Within HSE06, an O vacancy near the interface of amorphous Al2O3 on amorphous SiO2 (6.1 Å into the amorphous SiO2 from interface 1, total charge 0, reaction: among the atoms of Si-Si + HF, a step that breaks F-H and forms Si-H and Si-F) (remark: one path at one site in one model; may include a change elsewhere in the stack; not checked against measurements) is found to have a final-state energy, E_FS, with the bare neutral site and HF in the gas phase as the energy zero of -4.22 eV.